- Sc5Ag in P4/mmm: r2SCAN field gradient Vzz (Ag) -6.03 ×10²¹ V/m², field gradient's asymmetry (Ag) 0.00
- Fe5Sn(PO4)6 in R3: HSE06 computed band gap 1.28 eV
- orthorhombic WNbO4 in Cmmm, orthorhombic: r2SCAN+U net moment 0.00 μB per atom
- monoclinic HfCe2Cs2Se6 in C2/m, monoclinic: r2SCAN+rVV10 volume 35.0 Å³ per atom
- monoclinic Ga7Pt4Y3 in C2/m, monoclinic: r2SCAN electrons per atom (filled shells, Y 4d) 2.0, band centre from the Fermi level (filled shells, Y 4d) -2.81 eV, electrons per atom (filled shells, Pt 5d) 8.9, band centre from the Fermi level (filled shells, Pt 5d) -3.79 eV, electrons per atom (filled shells, Ga 4s) 1.1, band centre from the Fermi level (filled shells, Ga 4s) -6.85 eV
- trigonal GaPbCsF6 in P312, trigonal: r2SCAN mean Bader basin volume (Cs) 38.4 Å³, mean Bader basin volume (Pb) 23.8 Å³, mean Bader basin volume (Ga) 6.5 Å³, mean Bader basin volume (F) 16.9 Å³
- tetragonal Ag2Cs2Br5 in P4/mmm, tetragonal: r2SCAN+rVV10 states at the Fermi level 0.22 per eV per atom
- monoclinic Ga8Zn2Cu3 in P2/m, monoclinic: r2SCAN plasma frequency 6.77 eV, rms Fermi velocity 10.1 ×10⁵ m/s, resistivity times mean free path 11.4 ×10⁻¹⁶ Ω m², lowest plasma frequency 6.22 eV, highest plasma frequency 7.51 eV, resistivity times mean free path along best axis 9.63 ×10⁻¹⁶ Ω m²